harmonic transition-state theory on rev-vdW-DF2 run on reaction Ru(cyclo[C(CHCH3)CHCHCHCH])(dmpd)* → Ru(dmpd)* + cyclo[C(CHCH3)CHCHCHCH]* on Ru(0001), dmpd: 2,4-dimethylpentadienyl (remark: this method missed its lab check on barriers; an adsorbate's ring lies on the surface, and has nearly left its metal) finished: log10 of the rate constant of the forward reaction in s⁻¹ at 200 °C = 5.7, log10 of the rate constant of the forward reaction in s⁻¹ at 300 °C = 7.1, log10 of the rate constant of the forward reaction in s⁻¹ at 400 °C = 8.0
LAK on r²SCAN geometries run on amorphous In-Ga-O with In:Ga = 1:2, O atom (bonded to 3 Ga; 2.82 Å from the defect) at an O vacancy with one H 4.3 Å away (charge +1; as H on metal; the missing O was bonded to 1 In and 2 Ga; the metals nearest to the vacant site are Ga at 1.9 Å, In at 2.0 Å, Ga at 2.3 Å, In at 2.9 Å and Ga at 3.5 Å) (remark: such values missed their lab check; a learned potential made the glass) finished: ¹⁷O C_Q = 6.17 MHz